## H interstitial near the amorphous HfO2/amorphous InGaZn4O7 interface, distance to interface 2 = 0.7 Å, in a-HfO2, CN(O) = 1 at q = +1, CN(In) = 1 and CN(Zn) = 1 at q = -1
HISS results
remark: one site in one model; one charge is only metastable; its depth differs with its charge; the same calculation in HSE06 missed its lab check
+1/-1 trap level above the valence band edge of amorphous InGaZn4O7: 4.10 eV

## vacant O site near the boundary between non-crystalline Al2O3 and non-crystalline InGaZn4O7, a-Al2O3 side, 0.4 Å from interface 2, local coordination 2 Al + 1 In
hybrid DFT (HSE06) results
remark: one site in one model; one charge is only metastable; a nearby site is lower; a lower state of another sort isn't counted; includes a wider rearrangement of the stack; not converged with the cell's size; an unsure charge correction; a lower structure may be missing; this method missed its lab check
+2/+1 trap level above the valence band edge of amorphous InGaZn4O7: 3.92 eV
(+2/+1) charge transition level below the CBM of amorphous InGaZn4O7: -1.44 eV
+2/+1 trap level above the valence band edge of amorphous Al2O3: 4.00 eV
(+2/+1) charge transition level below the CBM of amorphous Al2O3: 1.44 eV
+2/0 trap level above the valence band edge of amorphous InGaZn4O7: 3.07 eV
(+2/0) charge transition level below the CBM of amorphous InGaZn4O7: -0.59 eV